Computed values

Formula	System	Theory	Remark	Core-level Mo 3d5/2 binding energy (from the Fermi level, calibrated to one measured line) [eV]	Core-level Mo 3d5/2 binding-energy shift (relative to the substrate's own line) [eV]	Initial-state part of the Mo 3d5/2 shift (relative to the substrate's own line) [eV]	Final-state (screening) part of the Mo 3d5/2 shift (relative to the substrate's own line) [eV]
clean Mo(110)	surface Mo atom (bonded to 10 Mo, and to Si of the adsorbate; level with the adsorbate-free surface's top heavy atom; one of 2 alike) beside intact adsorbed SiF2, coverage 0.89 per nm²	r2SCAN ΔSCF on r2SCAN+rVV10 geometries	its lab check passed, but had no case like this	227.56	-0.33	-0.29	-0.04